Computed values

- Ac3Pt7Cu2 (space group R-3m): r²SCAN ΔEf -0.92 eV atom⁻¹